DFT results

formula & symmetry & case & theory & volume [Å3/atom] \\
\hline
ordered Cd0.5Mg0.5S & Pmn2_1, orthorhombic & [001] axis strained uniaxially by -2.4% & r²SCAN+D3(BJ)-ATM & 23.6 \\
zinc-blende SiGe & F-43m & +1.2% biaxial strain in the (111) plane & PET-OMAD-S (machine-learned potential) & 21.6 \\
ordered HfS1.5Se0.5 & Pm, monoclinic & - & rVV10 & 23.5 \\
ZnPtTi4 & Cmmm, orthorhombic & - & r²SCAN & 15.9 \\
PdSe2Br2Cl4 & P-1, triclinic & pressurized to 4 GPa & rVV10 & 23.8 \\
Heusler AlCo2Nb & Fm-3m, cubic & (001) biaxial strain, ε = +1.6% & HSE & 13.5 \\
ordered In0.625Al0.375P & R3m, rhombohedral & - & r²SCAN & 23.7 \\
CdSbAs & R3m, rhombohedral & - & HSE & 25.2 \\